DFT results

Y$_{2}$RhSi$_{2}$ in C2/m, monoclinic was studied in DFT (r2SCAN), where its C11 equals 181 GPa, its C12 equals 79.7 GPa, its C13 equals 53.9 GPa, its C22 equals 204 GPa, its C23 equals 63.9 GPa and its C33 equals 212 GPa.

Within DFT (r2SCAN), Na$_{2}$TaNbSe$_{4}$ in P$\bar{6}$m2, hexagonal is found to have a V/N of 20.3 Å^3/atom.

Within DFT (r2SCAN), NiOTe in P4/nmm is found to have a V/N of 17.5 Å^3/atom.

La$_{2}$IrB$_{10}$ in Pbam, orthorhombic was studied in DFT (r2SCAN), where its C44 equals 122 GPa, its C55 equals 121 GPa and its C66 equals 208 GPa.

LiLaTh$_{2}$N$_{4}$ in Cmcm, orthorhombic was studied in r²SCAN shifted to the HSE06 gap + SOC, where its long-wavelength limit of the optical refractive index n$_{∞}$ equals 2.65, its ion-clamped dielectric constant equals 7.03, its refractive index at a wavelength of 589 nm equals 2.89, its Δn(λ → ∞) equals 0.179, its 589 nm birefringence equals 0.314 and its direct absorption onset at α = 1 μm⁻¹ equals 2.12 eV.

Y$_{2}$NiIn$_{2}$Sn$_{4}$ in Cmmm, orthorhombic was studied in DFT (r2SCAN), where its interband imaginary permittivity ε″ at 3 eV equals 17 and its interband imaginary permittivity ε″ at 5 eV equals 7.1.

Within DFT (r2SCAN), La$_{3}$RhPd$_{2}$InSn$_{2}$ in Amm2, orthorhombic is found to have a ρλ along the worst axis of 29.0 ×10⁻¹⁶ Ω m².

Within DFT (r2SCAN), Mg$_{2}$Pt$_{3}$Ga in R$\bar{3}$m, rhombohedral is found to have a DOS at E$_{F}$ with SOC of 0.23 per eV per atom.